CaSi₂B₂O₈ [P1̄, triclinic], (11̄0) facet, terminated by 2 B over CaO₄; r2SCAN meta-GGA; tensile surface stress τ averaged over in-plane directions: 0.3 N/m
ZnGa2SiAs4 [I-42m], (110) surface, ending in ZnSiAs2 over Ga2As2, from the bulk band edges; r2SCAN meta-GGA; ionization energy: 5.26 eV
PbAs₂O₆ [P3̄1m, trigonal], Tl on the Pb site, growth conditions most conducive to defect formation; r2SCAN with HSE06 band edges; defect formation energy ΔHD,q (q = +1, EF = EV): -0.32 eV; defect formation energy ΔHD,q (q = 0, EF = EV): 0.69 eV; defect formation energy ΔHD,q (q = -1, EF = EV): 2.12 eV
cation-ordered orthorhombic zinc titanium nitride, (010) facet, terminated by ZnTiN₂ over ZnTiN₂, pattern: 2 of 2 that end so; r2SCAN meta-GGA; ESS − EV (filled surface states): 0.18 eV; offset of the empty surface band minimum below the bulk CBM: 0.36 eV; tensile surface stress τ averaged over in-plane directions: 0.4 N/m
BaSbO₄B [Pnma, orthorhombic], Sn on the Sb site; r2SCAN with HSE06 band edges (remark: further charges may be stable); ZPL of the conduction-band-to-defect transition (initial charge state 0): 3.24 eV; reorganization energy for electron capture by the q = 0 defect: 1.34 eV; average phonon energy for electron capture in charge state 0: 51 meV; Huang–Rhys factor S (lower bound, electron capture, q = 0): 26.2; classical activation energy for non-radiative electron capture by a centre of charge 0: 0.67 eV; emission peak energy for radiative electron capture in charge state 0: 1.90 eV
27R-silicon carbide, interstitial Li atom; r2SCAN with HSE06 band edges; E(+/0) - E_VBM: 2.86 eV; E_CBM - E(+/0): 0.06 eV
Lu₂WO₆ (lutetium tungsten oxide) [P2/c, monoclinic], (013) facet, terminated by a half layer of O over O, from the bulk band edges; HSE06 hybrid DFT; CBM depth below vacuum: 3.24 eV
MgSeO4 [Cmcm], Al on Mg's site; HSE06 hybrid DFT (remark: further charges may be stable); E(+/-) - E_VBM: 4.30 eV; E_CBM - E(+/-): 1.04 eV